crystal	symmetry	system	functional	remark	result
Y4PoTe3	Pm-3m	-	r2SCAN+SOC	-	cell volume per atom 29.9 Å^3/atom
PtTa2Se6	-	neutral point defect Pt_Se (site 2 of 3) in a sheet, vs. pure elements, 27 atoms/cell	r2SCAN+D3(BJ)-ATM	doubtful: it includes the strain energy of another functional's geometry	formation enthalpy 1.92 eV